| Compound | Space group | System | Theory | Result |
|---|---|---|---|---|
| V4Pd | Fmmm | (100) surface, 7.7 Å film | PBEsol | density of states within about 0.2 eV of the Fermi energy 1.302 states/eV per atom |
| Rh2Pd3 | R-3m | (10-11) surface, 9.4 Å film | HSE03 | density of states within about 0.2 eV of the Fermi energy 1.048 states/eV per atom |
| FeHf₄ | - | (100) slab, ≈12-Å-thick layer | r2SCAN | density of states within about 0.2 eV of the Fermi energy 0.931 states/eV per atom; spin polarization ratio near the Fermi energy -0.69 %; maximum atom-resolved spin moment 1.150 Bohr magnetons |
| KRh2As2 | I4/mmm | (101) surface, 11.4 Å film | PBEsol | density of states within about 0.2 eV of the Fermi energy 0.473 states/eV per atom |
| PdIr₂Y₄ | R3̄m | - | vdW-DF-C09 | density of states within about 0.2 eV of the Fermi energy 0.511 states/eV per atom |
| CuY₂Mg₂ | Ibam | (110) slab, 11.5 Å thick | LDA | density of states within about 0.2 eV of the Fermi energy 1.134 states/eV per atom |
| IrIn2 | I4/mcm | (101) surface, 12.8 Å film | PBEsol | density of states within about 0.2 eV of the Fermi energy 0.535 states/eV per atom |
| Al₂Cu₂Ag | P4/mbm | - | PBEsol | density of states within about 0.2 eV of the Fermi energy 0.261 states/eV per atom |